clean Si(001)-2x1, reaction GeCl2(g) → GeCl2* (addition to dangling bonds; the Ge atom bridges the two sites) at the two atoms of one dimer (bare Si and bare Si), 2.36 nm² surface cell | r2SCAN+rVV10 (remark: this method missed its lab check on barriers; no saddle was found) | E$_{a}$ (relative to the path's starting point): 0.00 eV
Pd$_{5}$InSe (P4/mmm), after r2SCAN structural relaxation | LAK + Boltzmann transport with a constant mean free path (remark: the same calculation in r2SCAN missed its lab check) | apparent carrier concentration from the magnitude of the mean Hall coefficient at 295 K: 1.03 ×10²² cm⁻³ | μ$_{H}$/λ at 295 K (mean free path λ in nm): 2.81 cm²/Vs
β-Si3N4(0001) with 6.0 OH and 6.0 NH per nm², carrying the product of O-H* + Ru(EtCp)2 → O-Ru(EtCp)* + EtCpH, reaction Ru(EtCp)* + H2 → RuH(EtCp)* + H* (with that H on an atom that held the fragment), 1.50 nm² supercell | HSE06-D3(BJ)//r2SCAN+rVV10 (remark: not checked against measurements; includes a rearrangement of the surface; the slab has a lower form) | ΔE‡ (from the adsorbed state): 1.02 eV
a-Al$_{2}$O$_{3}$ with an areal fluorine density of 7.2×10¹⁴ cm⁻², reaction Al(PMe3)2* + 3 F* → Al vacancy + AlF3(PMe3)2(g) at a top Al atom (originally bonded to 2 O and 2 F), 1.11 nm² surface cell | RPBE//r2SCAN+rVV10 (remark: not checked against measurements; a state may be metastable; crowded by its periodic images; one patch of a glass that a learned potential made; the surface is metastable, as it has a lower form) | energy required for desorption of the etch product: 0.17 eV